transition state for the gas-phase silylation reaction GeCl4 + SiH2Cl2 → GeCl3SiHCl2 + HCl, on the S = 0 spin surface / ωB97X-D3(BJ) / imaginary frequency magnitude 1188 1/cm / Ge–H bond length (additional bond between the reactants) 1.76 angstrom / order of the additional germanium-hydrogen bond between the two reacting species from Mayer analysis 0.24 / Cl–Si bond length (additional bond between the reactants) 3.43 angstrom / order of the additional chlorine-silicon bond between the two reacting species from Mayer analysis 0.13 / Hirshfeld charge of the first reactant fragment -0.15 e
the gas-phase silylation TiF4 + SiH2Cl2 → Ti(SiHCl2)F3 + HF / transition-state theory with Eckart tunneling on ωB97M-V//ωB97X-D3(BJ) (remark: not checked against measurements) / log10 of the per-collision reaction probability at 100 °C in the high-pressure limit -35.0 / log10 of the per-collision reaction probability at 200 °C in the high-pressure limit -28.5 / log10 of the per-collision reaction probability at 300 °C in the high-pressure limit -24.3 / log10 of the per-collision reaction probability at 400 °C in the high-pressure limit -21.3
anatase cell of 16 TiO2 units with nitrogen replacing 1 of the oxygen atoms and 1 H in the interstices, lowest arrangement found, stress-free, space group Pm, the ideal anatase cell's axes a ≤ b, single domain at 0 K and fixed strain / LDA (remark: the same calculation in r2SCAN+rVV10 missed its lab check) / large-signal εr (E ∥ b, ±1 MV/cm) 52.5 / P(1 MV/cm) − P(0) along b 4.56 μC/cm2 / energy-storage density W at E = 1 MV/cm (E ∥ b) 2.28 J/cm³
gaseous GaCl(NMe2)2, name: chlorobis(dimethylamido)gallium / binary-encounter-Bethe (BEB) theory on Hartree-Fock orbitals with an ωB97M-V threshold (remark: not checked against measurements) / Maxwell-averaged electron ionisation rate coefficient ⟨σv⟩ at Te = 2 eV 5.7e-16 m³/s / Maxwell-averaged electron ionisation rate coefficient ⟨σv⟩ at Te = 3 eV 4.1e-15 m³/s / Maxwell-averaged electron ionisation rate coefficient ⟨σv⟩ at Te = 5 eV 2.6e-14 m³/s / Maxwell-averaged electron ionisation rate coefficient ⟨σv⟩ at Te = 10 eV 1.4e-13 m³/s
the gas-phase reaction Hf(OEt)4 + NH3 → Hf(NH2)(OEt)3 + EtOH / transition-state theory on CCSD(T)//PBE0-D3(BJ) (remark: not checked against measurements; the saddle lies below the separated products; the barrier from the reactants' complex may be much higher) / log10 k_eff (s⁻¹) per molecule at 100 Pa co-reactant pressure and 200 °C -4.0 / log10 k_eff (s⁻¹) per molecule at 100 Pa co-reactant pressure and 300 °C -3.1 / log10 k_eff (s⁻¹) per molecule at 100 Pa co-reactant pressure and 400 °C -2.5
amorphous InGaZnO4, In atom (with a share of the trapped electrons; neighbours O at 2.13, 2.15, 2.24, 2.31 and 2.52 Å; nearest metal In at 2.87 Å; 5.05 Å from the defect) at interstitial H (charge -1; as a hydroxyl; nearest metals Ga at 2.4 Å, Ga at 2.4 Å, Zn at 2.6 Å, Zn at 3.1 Å and Zn at 3.1 Å) / r2SCAN (remark: such values missed their lab check, which had only other elements; a learned potential made the glass; metals trap two of the electrons, and in HSE06 such forms are almost never as stable as charge +1; includes a lasting rearrangement of the glass) / nuclear quadrupole interaction constant C_Q(¹¹⁵In) -253 MHz / asymmetry parameter of the nuclear quadrupole interaction 0.28
Sn substituting for Ni at the (110) twin boundary in MnP-type NiSi, most stable site, one solute atom per 0.68 nm² / r2SCAN / shortest Sn–Si interatomic distance involving the solute 2.55 angstrom / shortest Sn–Ni interatomic distance involving the solute 2.66 angstrom / Bader charge of solute Sn 0.38 e / Voronoi cell volume of the Sn solute 14.6 Å3
layered hexagonal (held flat) Al0.67Sc0.33N with Ga on 8.33% of the cation sites, clamped to the wurtzite phase's (0001) plane at 0% biaxial strain, one quasi-random Al28Sc16Ga4N48 cell / r2SCAN+rVV10 / ECN of N 3.6 / mean bond length around N 1.910 angstrom
Si(001)-2×1 with H termination outside the reaction site and one As substituted for the first atom's dimer partner, reaction Cl* + H* → HCl(g) (recombinative desorption) at neighbouring atoms of two dimers in one row (Si-Cl and Si-H), no H bonded to As, surface unit cell of 2.36 nm² / HSE06-D3(BJ)//r2SCAN+rVV10 (remark: not checked against measurements) / energy of reaction to the separated products 3.20 eV
Pd adsorbed on free-standing single-layer 2H-MoSe2 / r2SCAN+rVV10 / preferred charge state when the Fermi level lies at the middle of the band gap 0.00 e
AlBr on the (110) surface of tungsten / detailed balance with unit sticking on rev-vdW-DF2 (remark: this method missed its lab check on binding energies) / log10 k_des(200 °C) in s⁻¹ -13.7 / log10 k_des(300 °C) in s⁻¹ -8.5 / log10 k_des(400 °C) in s⁻¹ -5.0
amorphous Ga-Zn-O with Ga:Zn = 1:5, O atom (bonded to 1 Ga and 2 Zn at 1.78 to 1.91 Å), pristine, quenched model 1 / r2SCAN (remark: such values missed their lab check; a learned potential made the glass) / nuclear quadrupole coupling constant C_Q of ¹⁷O 4.41 MHz / asymmetry parameter of the nuclear quadrupole interaction 0.89